Computed values

[SevenNet-l3i5 (machine-learned potential)] cubic ordered Al₀.₂₅In₀.₇₅Bi [P-43m]: incompressibility = 33 GPa